DFT results

When the (001) surface of TaAlO4 (C2/m, #12) is calculated with band alignment in G0W0 (on r²SCAN's bands), the ionisation energy by G0W0 is 8.95 eV and the electron affinity by G0W0 at the most stable face is 2.19 eV.
When As2Se3 (C2/m, #12) is calculated with DD-RSH-CAM with spin-orbit coupling, the computed band gap is 0.94 eV. In the lab, As2Se3 (amorphous) shows an optical gap of 1.76 eV (300 K, liquid quenched).
When In2Mg2S5 (P-3m1, #164) is calculated with HSE06, the formation energy is -1.08 eV/atom.
We ran r2SCAN on the (0001) surface of Ga4Ba3O9 (R-3m, #166) (remark: perhaps lowered by a distortion) and found that its surface energy is 1.05 J/m2.
When TaTlBr3Cl3 (R3m, #160) is calculated with r²SCAN+rVV10, the volume is 31.9 Å³/atom.
We ran r²SCAN+rVV10 on Cu5RbS3 (Pmma, #51) and found that its net magnetic moment is 0.00 μB/atom.
We ran PBEsol on Ni12ScB6 (Cmc21, #36) and found that its formation energy is -0.40 eV/atom.
When the (100) surface of GdCrO3 (Pnma) is calculated with r2SCAN, the surface energy is 1.69 J/m2.
We ran r²SCAN+rVV10 on Bi14Te13Se8 (R-3, #148) and found that its energy of the cheapest swap of two unlike atoms is 1.36 eV.
We ran r²SCAN+rVV10 on Mo2TeSe3 (P21/m) and found that its net magnetic moment is 0.00 μB/atom.
When Pt2Co5 (C2/m, #12) is calculated with r2SCAN, the net magnetic moment is 1.47 μB/atom.
We ran r2SCAN on the (011) surface of Sn15MnO32 (Fmmm, #69) and found that its surface energy is 1.43 J/m2.